crystal & space group & system & theory & ionization potential [eV] \\
\hline
Pb4SnSTe4 & #8 & (010) slab, 4.6 Å slab & HSE03 & 4.92 \\
Cd4ZnS5 & #160 & (11-20) slab, 4.0 Å slab & GGA-PBEsol & 6.01 \\
NaAuC2 & #123 & (110) slab, 10.5 Å slab & HSEsol & 6.22 \\
CdZnS2 & - & film with its surfaces parallel to the (110) planes, t_film ≈ 10 Å, surface ∥ parent {21-30}_hex, Se replacing the outermost S & HSE06 hybrid DFT & 6.33 \\